First-principles data

trigonal Ti5Cu3Al2 [P3m1] by r2SCAN -> formation energy -0.04 eV per atom
hexagonal TiZnGa [P63/mmc] by r²SCAN+D3(BJ) -> formation energy -0.41 eV per atom
rhombohedral Rh2CoPtAl4 [R-3m] by LDA (remark: doubtful: it includes the strain energy of another functional's geometry) -> formation energy -0.93 eV per atom
rhombohedral Sr3Bi2Se6 [R-3m] by r²SCAN+D3(BJ) -> formation energy -1.48 eV per atom